{"formula": "interstitial H near the interface of amorphous La2O3 on amorphous SiO2", "case": "5.5 Å into the amorphous La2O3 from interface 1, bonded to 1 La + 1 O at charge +2, bonded to 4 La at charge -1", "xc": "HISS", "remark": "one site in one model; the glass itself may hold the carrier; includes a wider rearrangement of the stack; not converged with the cell's size; its depth differs with its charge; the same calculation in HSE06 missed its lab check", "transition level above valence band of amorphous La2O3 (+2/+1) [eV]": 0.54}
{"formula": "In-Ga-Zn oxide (amorphous, 2:1:2 metal atomic ratio)", "case": "O atom (bonded to 1 In, 1 Ga and 1 Zn; 3.21 Å from the defect) at an O vacancy (charge 0; the missing O was bonded to 1 In, 1 Ga and 1 Zn; nearest metals Ga at 1.6 Å, In at 1.6 Å, Zn at 2.0 Å, In at 3.3 Å and Zn at 3.4 Å)", "xc": "LAK on r2SCAN geometries", "remark": "such values missed their lab check; a learned potential made the glass", "quadrupole coupling C_Q of ¹⁷O [MHz]": 4.06}
{"formula": "zinc(II) oxide", "case": "interstitial lithium neighboring a lithium-on-zinc substitution (Li_i–Li_Zn), defect charge 0, Cs point symmetry", "xc": "HSE06 at r2SCAN's lattice", "remark": "the structure may be metastable in r2SCAN", "bond length Li-O (the 2nd shortest at the defect) [Å]": 1.811, "bond length Li-O (the shortest at the defect) [Å]": 1.792}
{"formula": "the reaction Ru(acac)2(CO)2* → Ru(acac)2(CO)* + CO* on Al-terminated RuAl(100)", "case": "acac: acetylacetonate", "xc": "RPBE//rev-vdW-DF2", "remark": "this method puts whole depositions too far uphill", "reaction energy (each species adsorbed separately) [eV]": -0.57}
{"formula": "gas-phase dissociative electron attachment e⁻ + SbCl2(NEtMe) → SbCl2 + NEtMe⁻", "xc": "CCSD(T)//ωB97X-D3(BJ)", "remark": "not checked against measurements", "thermochemical threshold energy at 0 K [eV]": 1.84}
{"formula": "SiCl2SiCl3* on TiSi2(131) (C54 phase, Si/Ti termination, cell with a < b < c)", "xc": "r2SCAN+rVV10//rev-vdW-DF2", "remark": "the same calculation in rev-vdW-DF2 missed its lab check; some starts fell apart, so it may be short-lived", "formation energy (against HCl(g), SiH4(g) and H2(g)) [eV]": -6.60}
{"formula": "clean amorphous InGaZnO4", "case": "C atom (in a molecule with no bond to the surface; bonded to 2 F and 2 C; one of 4 alike) of intact adsorbed octafluorocyclobutane, adsorbate coverage of 0.86 per nm²", "xc": "r2SCAN on r2SCAN+rVV10 geometries", "remark": "one small patch, and a learned potential made the glass", "Bader charge of C (ground state) [e]": 1.32, "Bader charge of C (with the core hole, counting its charge) [e]": 0.43, "adsorbate's gain of Bader electrons with the core hole (which overstates the charge transfer)": 0.07, "range of the initial-state C 1s shifts over the like atoms (highest less lowest) [eV]": 0.05}
{"formula": "amorphous HfO2 bearing 6.7 OH groups per square nanometer", "case": "C atom (in C12H29N3Ta; bonded to N and 3 C) of the adsorbed product of the step O-H* + Ta(NtBu)(NEt2)3 → O-Ta(NtBu)(NEt2)2* + HNEt2, adsorbate coverage of 0.84 per nm²", "xc": "r2SCAN ΔSCF on r2SCAN+rVV10 geometries", "remark": "not checked against measurements; one small patch, and a learned potential made the glass; the product may have lower forms", "core-level C 1s binding-energy shift (relative to C bonded to N and 3 C in gaseous Ta(NtBu)(NEt2)3) [eV]": -0.75, "initial-state part of the C 1s shift (relative to C bonded to N and 3 C in gaseous Ta(NtBu)(NEt2)3) [eV]": 0.10, "final-state (screening) part of the C 1s shift (relative to C bonded to N and 3 C in gaseous Ta(NtBu)(NEt2)3) [eV]": -0.85}